DFT results

We ran DFT-LDA on a P-for-Bi substitution (P_Bi) in tetragonal scheelite BiVO4 (space group I41/a) (on 1 of 4 sublattice sites) (remark: doubtful: it includes the strain energy of another functional's geometry) and found that its substitutional energy is 2.52 eV.

When alpha-Ti3C2Si is calculated with vdW-DF3-opt1, the electronic density of states near the Fermi level (within about 0.4 eV) is 0.308 states/eV per atom.

We ran SevenNet-0 (machine-learned potential) on a Se-for-O substitution (Se_O) (site 1 of 2) in Rh2O3(II) (on 1 of 24 sublattice sites) and found that its substitutional energy is 3.57 eV.

When NaLiZnSe2 (space group C2/m) is calculated with GGA-PBEsol (remark: without LO-TO splitting), the maximum zone-center phonon frequency (no LO-TO splitting) is 386 1/cm.

Experiment gives Al2O3 (R-3c) a band gap of 8.8 eV (α, 300 K). When α-Al2O3 (space group R-3c) is calculated with M05-2X, the calculated maximum bandgap in the neighbourhood of the Fermi energy is 11.99 eV and the calculated gap between the highest occupied and lowest unoccupied levels is 11.99 eV.

When Ta2WGe3Si3 (space group C2) is calculated with PET-MAD-S 1.6 (machine-learned potential), the compression modulus is 162 GPa.

We ran PET-OMAD-S (machine-learned potential) on LaAu2ZnAl (space group I-4m2) and found that its elastic constant C44 is 30.57 GPa and its VRH Poisson's ratio is 0.439.

When Rb4OBr2(001) surface (space group I4/mmm) (8.5 Å thick film) is calculated with GGA-PBEsol, the E_surf is 0.08 J/m^2.

We ran GGA-PBEsol on a Sb-for-Ru substitution (Sb_Ru) in RuB2 (space group Pmmn) (on 1 of 8 sublattice sites) and found that its substitutional energy is 6.39 eV.

We ran HSE on a Rh-for-Sn substitution (Rh_Sn) in Ca2SnO4 (space group Pbam) (on 1 of 4 sublattice sites) and found that its unit cell dimension a is 5.720 angstrom, its lattice parameter b is 9.670 angstrom, its c-axis lattice parameter is 3.244 angstrom, its ⟨d_NN⟩ (dopant site, 6-fold coordination) is 2.034 angstrom and its change in average atomic volume is -1.523 %.

When a Cu-for-S substitution (Cu_S) (site 1 of 3) in HfS3 (space group P21/m) (on 1 of 24 sublattice sites) is calculated with PET-OMat-S+D3(BJ) (machine-learned potential), the substitutional energy is 1.06 eV.

We ran HSE on a slab model of the (110) surface of HfZr2Ag (slab thickness of about 9 Å) and found that its calculated band gap E_g is 0.00 eV.

We ran HSE on Mg8Ag6Sn(10-11) surface (space group R-3) (12.8 Å thick film) and found that its electronic density of states near the Fermi level (within about 0.2 eV) is 0.353 states/eV per atom.

We ran r²SCAN on ScZrBi (space group I4/mmm) and found that its unit cell dimension a is 4.237 angstrom and its c-axis lattice parameter is 16.20 angstrom.

We ran HSE on Fe3Ir8 (space group C2/m) and found that its magnetic moment is 0.97 Bohr magnetons per atom.

We ran GGA-PBEsol on FeCoPd2Mn2Ni2 (space group P2/m) (remark: doubtful) and found that its V/N is 11.9 Å³ per atom.

We ran optPBE-vdW on a Pt-for-Pd substitution (Pt_Pd) (site 1 of 5) in Pd7Ag5 (space group Pmm2) (on 1 of 21 sublattice sites) and found that its electronic density of states near the Fermi level (within about 0.4 eV) is 0.835 states/eV per atom.

When the neutral N interstitial (N_i) in Ir3InAl2 (space group P4/mmm) (24-atom simulation cell, with respect to the elemental phases) is calculated with r2SCAN+SOC, the formation energy E_f is 2.94 eV.

We ran r²SCAN on a neutral Ni-on-Y antisite defect (Ni_Y) in YNiO3 (space group R-3c) (40 atoms per supercell) (remark: doubtful: two programs disagree under PBEsol) and found that its total spin moment m_s of the cell is 9.611 μB.

When Zn substituting for Si in TiSi2 (space group P3212) (1 in 18) is calculated with SevenNet-l3i5 (machine-learned potential), the substitutional energy is 0.82 eV.

We ran DFT-LDA on Pb substituting for Ge in Mo4AlGeC2 (space group P-6m2) (1 in 4) and found that its electronic density of states near the Fermi level (within about 0.4 eV) is 0.602 states/eV per atom.

We ran r2SCAN+SOC on Nb3WSi2C6 (space group P3m1) and found that its electronic density of states near the Fermi level (within about 0.4 eV) is 0.402 states/eV per atom.

When a neutral Al interstitial (Al_i) in In5Al2P4Sb3 (space group Cm) (42 atoms per supercell) is calculated with r²SCAN, the max. displacement of host atoms is 1.063 angstrom.

When YZnAsO(11-20) surface (space group R-3m) (9.8 Å thick film) is calculated with r²SCAN, the ionization energy is 4.16 eV.

When Ir substituting for Cu (site 2 of 2) in Cu2ZnGeTe4 (space group I-4) (1 in 8) is calculated with r²SCAN, the unit cell dimension a is 6.038 angstrom, the c-axis lattice parameter is 12.01 angstrom, the ⟨d_NN⟩ (dopant site, 4-fold coordination) is 2.537 angstrom and the change in average atomic volume is 0.581 %.

When a W-for-Ti substitution (W_Ti) in Sr3Ti2AlO9 (space group P-3m1) (on 1 of 6 sublattice sites) is calculated with HISS, the electronic density of states near the Fermi level (within about 0.4 eV) is 0.207 states/eV per atom.

When Ca2Rh6B(111) surface (space group Fm-3m) (18.7 Å thick film) is calculated with r2SCAN+rVV10, the work function Φ is 4.03 eV.

Measurements on Ge3N4 (γ, Fd-3m) find a bulk modulus of 296 GPa. When Ge3N4 (space group I-43d) is calculated with GGA-PBEsol, the compression modulus is 190 GPa.

We ran GGA-PBEsol on Ca4Pd3Zn (space group Pmm2) and found that its V/N is 23.3 Å³ per atom.

When Ni9Hf7Ti2 (space group Cm) is calculated with MACE-MPA-0 (machine-learned potential), the highest phonon frequency at q = 0 for the cell used in the calculation is 191.6 1/cm.

We ran r2SCAN+rVV10 on B substituting for Cu in chalcopyrite CuAlSe2 (space group I-42d) (1 in 8) (remark: doubtful: it includes the strain energy of another functional's geometry) and found that its substitutional energy is 4.53 eV.

We ran r²SCAN on the neutral C vacancy (V_C) (site 3 of 4) in Zr6TiC7 (space group R-3m) (42 atoms per supercell) and found that its electronic density of states near the Fermi level (within about 0.4 eV) is 0.146 states/eV per atom.